Simulation summary

formula; space group; system; method; remark; result
hydroxylated w-ZnO(0001) with a bridging OH coverage of 5.6 nm⁻²; -; "surface Zn atom (bonded to 3 O, and to P of the adsorbate; 1.4 Å below the adsorbate-free surface's top heavy atom) beside intact adsorbed PH3, coverage 0.92 per nm²"; r2SCAN ΔSCF on r2SCAN+rVV10 geometries; "its lab check passed, but had no case like this; the slab has an unscreened polarization field; the slab's own field lowers the top's lines by roughly 0.2 eV against the substrate's; its calibration, in a metal, may not carry over; a bond of the surface opens"; Zn 2p3/2 core-level binding energy (CLBE, from the surface's pre-adsorption vacuum level, aligned to one measured peak) 1024.52 eV
tetragonal HfO4Si; I4_1/amd; P_Si-Si_Hf, in its lowest form at each charge; DD-r2SCAN; "the supercell may bias an open shell's anisotropy; not checked against measurements"; "slope of the defect formation energy versus biaxial strain in the (001) plane (tensile positive) for charge state 0 42 meV/%; dE_f/dε for uniaxial stress ∥ [100] (ε > 0 in tension, q = 0, min. over orientations) -30 meV/%; rate of change of the formation energy with uniaxial-stress tensile strain along [100], q = 0, highest value over orientations 70 meV/%"
clean Al(111) surface after addition of 7.3 Br/nm²; -; recoil ejection of AlBr2 from the surface, kick along the outward normal to the group AlBr2 as a whole, which has 2 Al-Br bonds to the surface and whose Al lies 1.27 Å below the highest atom, 0.83 nm² cell at 0 K, one trajectory after a recoil of 3.434 eV, the departing fragment being the kicked atoms with any ligands that hung on them, less any that have broken away; r2SCAN molecular dynamics; -; "m_sph of the departing fragment at t = 31.23 fs 0.00 μB; m_sph of the departing fragment at t = 62.4 fs 0.00 μB; m_sph of the departing fragment at t = 113.05 fs 0.00 μB"
adsorbate-free Ru(0001); -; band of the antisymmetric C-H stretch of CH3 bonded to Pt (6 modes per cell) at the reacting site after the step Pt(MeCp)Me3 → C9H15Pt* + H* (Pt(MeCp)Me3 dissociates at a C-H bond of the ring's methyl), 1.0 nm² cell; PBEsol; "not checked against measurements; the product may have lower forms"; infrared intensity per cell for polarization perpendicular to the surface 32 km/mol
indium gallium oxide (amorphous, 2 In per 1 Ga); -; "Ga atom (bonded to 5 O; to 4 O without the defect; 3.33 Å from the defect) at an O vacancy (charge +2; the missing O was bonded to 3 In; nearest metals In at 1.8 Å, In at 2.1 Å, In at 2.5 Å, In at 3.3 Å and Ga at 3.3 Å)"; HSE06 on r2SCAN geometries; "such values missed their lab check; a learned potential made the glass; includes a lasting rearrangement of the glass"; NQCC C_Q for Ga-71 -15.8 MHz
polar o-HfO2 with 6.25% of the cations replaced by Gd and 1.56% of the O sites left vacant as compensation; -; clamped to the polar phase's (001) plane at 0% biaxial strain, in its own lowest orientation, one quasi-random Hf30Gd2O63 cell; r2SCAN+rVV10; not checked against measurements; "shortest axis of the pseudocubic unit cell 5.036 Å; median of the three pseudocubic lattice parameters 5.077 Å; largest of the three pseudocubic cell lengths 5.251 Å"
unsupported (101) thin film of I41/amd anatase TiO2 with a thickness of 6 metal-atom layers; -; 2×1 cell, bare, doped with 2 Lu for Ti and 1 O vacancy per 39 Å² cell, dopants in the second cation layer; one-shot HSE06 on r2SCAN+rVV10 orbitals and geometries; "not checked against measurements; one-shot gaps come out too wide in this compound; the k-mesh can miss a band edge; 4f levels left out"; "EEA at the dopant-side face 3.77 eV; depth of the conduction band minimum below the vacuum level of the far face 4.11 eV; theoretical VBM–CBM gap (counting any surface states) 4.27 eV"
gas-phase ligand exchange between HfI4 and BCl3 to form HfClI3 and BCl2I; -; -; ωB97X-D3(BJ); -; "Hf–I bond distance (reacting bond, first reactant) 2.64 Å; Mayer bond order of the reacting Hf-I bond in the first reactant 1.26; Hf Hirshfeld charge (first reactant) 0.39 e; length of the reacting B–Cl bond in the second reactant 1.74 Å; MBO of the reacting B–Cl bond in reactant 2 1.33; B Hirshfeld charge (reactant 2) 0.16 e"
KTaO3; Pm-3m; cubic perovskite structure, in shear on (001) along [110], other stresses relaxed; r2SCAN; past the first instability in r2SCAN; "elastic strain energy per atom at a shear strain of 28% 349.3 meV per atom; elastic strain energy per atom at a shear strain of 31.5% 444.4 meV per atom; elastic strain energy per atom at a shear strain of 35% 549.3 meV per atom; elastic strain energy per atom at a shear strain of 38.5% 660.5 meV per atom; elastic strain energy per atom at a shear strain of 42% 774.7 meV per atom; elastic strain energy per atom at a shear strain of 45.5% 888.0 meV per atom"
amorphous Ga2O3; -; metal atom (of those within 4 Å) whose 1s level changes most at interstitial H (charge +1); LAK on r2SCAN geometries; "such values missed their lab check; a learned potential made the glass; some sites include a lasting rearrangement of the glass"; mean magnitude of the ⁷¹Ga quadrupole coupling constant C_Q over the 3 sites bonded to 6 O 10.7 MHz
SiO2/Si3N4 stack; -; "Si atom (bonded to 4 N at 1.66 to 1.74 Å; 3.1 Å from the defect's centre; 6.8 Å into the amorphous Si3N4 from the other interface) at an N vacancy (charge -3; 4.6 Å into the amorphous Si3N4 from the interface) in a stack"; PBEsol ΔSCF on HSE06 geometries; "atoms' shifts narrowly missed their lab check; one small model of the interface; atoms move off their sites; the frozen core made Si's shifts 12% too large in test molecules"; "silicon 2p binding energy minus its average over the interior of the amorphous Si3N4 lacking the defect -2.31 eV; initial-state part of ΔEB(Si 2p) w.r.t. the mean EB of interior sites in amorphous Si3N4 with the defect absent -2.29 eV; Si 2p binding energy shift arising from final-state effects, relative to the average line inside the amorphous Si3N4 in the absence of the defect -0.02 eV"
an O vacancy with added H and Cl near the interface of nitrided SiO2 on the polar faces of 4H-SiC; -; 0.9 Å into the amorphous SiO2 from interface 1, the Si face, (0001), of 4H-SiC against nitrided SiO2; HSE06; "one site in one model; not checked against measurements"; "H + Cl binding energy vs. free atoms, positive when bound, at fixed charge state 0 5.92 eV; binding energy (positive if bound) relative to a free H atom and a free Cl atom (Fermi level at the VBM of 4H-SiC) 5.43 eV; binding energy (positive if bound) relative to a free H atom and a free Cl atom (Fermi level at mid-gap of 4H-SiC) 5.92 eV; binding energy (positive if bound) relative to a free H atom and a free Cl atom (Fermi level at the CBM of 4H-SiC) 5.92 eV"